Calculated properties

| Crystal | Space group | Theory | Remark | Magnetic moment [Bohr magnetons per atom] | experiment |
|---|---|---|---|---|---|
| TmPdGa | Pnma | r2SCAN | 4f moments left out | 0.00 | - |
| Sr3Lu4O9 | R3, rhombohedral | r2SCAN | - | 0.00 | - |
| ZrAu3 | Pmmn, orthorhombic | PBEsol | - | 0.00 | - |
| LaAsO3 | P21/m, monoclinic | r2SCAN | - | 0.00 | - |
| Ba2Al3Si | Pmm2, orthorhombic | r2SCAN | - | 0.00 | - |
| HfSnO3 | Pbam, orthorhombic | r2SCAN | - | 0.00 | - |
| MgPd3P16F48 | F-43m, cubic | r2SCAN+rVV10 | the magnetic order is undecided | 0.03 | - |
| CdIn4Sb4S | Imm2, orthorhombic | r2SCAN+rVV10 | - | 0.00 | - |
| Pr3DyO6 | R-3, rhombohedral | r2SCAN | 4f moments left out | 0.00 | - |
| silver gallium oxide | Pna21, orthorhombic | HSE06 | - | 0.00 | - |
| K3TeF7 | P4/mbm, tetragonal | r2SCAN+rVV10 | - | 0.00 | - |
| ordered Sc1.5Ga0.5N | P63/mmc, hexagonal | LDA | - | 0.00 | - |
| orthorhombic calcium stannate | - | r2SCAN | - | 0.00 | - |
| Hf36CuSi17C18 | P-6m2, hexagonal | r2SCAN | - | 0.00 | - |
| Na2Zn2S3 | P21/c, monoclinic | r2SCAN | - | 0.00 | - |
| TaMo | Pm-3m, cubic | r2SCAN | - | 0.00 | - |
| MoCoP2 | P63/mmc, hexagonal | r2SCAN | - | 0.00 | - |
| Zn2InPN4 | Pc, monoclinic | HSE06 | - | 0.00 | - |
| Re2FeSi | Imm2, orthorhombic | r2SCAN | the magnetic order is undecided | 0.48 | - |
| Ba3In2O6 | I4/mmm, tetragonal | r2SCAN+rVV10 | - | 0.00 | - |
| Sr8Ca15ZnSb16 | Cm, monoclinic | HSEsol | - | 0.00 | - |
| Ag8Hg16AuIn7Se32 | P1 | r2SCAN+rVV10 | - | 0.00 | - |
| cobalt digermanide | Cmce, orthorhombic | PBEsol | - | 0.00 | - |
| Sr16LaSc31O64 | Cm, monoclinic | r2SCAN | - | 0.00 | - |
| Zn3V2O8 | Cmce | r2SCAN+D4 | - | 0.00 | - |
| Na2Pd3Tl | R-3m | r2SCAN | - | 0.00 | - |
| Sr16Sc7GaW8O48 | P-1, triclinic | r2SCAN+U | the magnetic order is undecided | 0.10 | - |
| Hg2ZnSe2S | Cmc21, orthorhombic | r2SCAN+rVV10 | - | 0.00 | - |
| Li12Pa3NbSe16 | C2, monoclinic | r2SCAN | - | 0.00 | - |
| Ca2Mg2Zn15 | R-3m, rhombohedral | r2SCAN | - | 0.00 | - |
| TbFeSi | P4/nmm | r2SCAN | 4f moments left out | 0.00 | saturation moment per atom 1.37 μB (PbFCl type) |
| potassium tritelluride | Cmc21, orthorhombic | r2SCAN+rVV10 | - | 0.00 | - |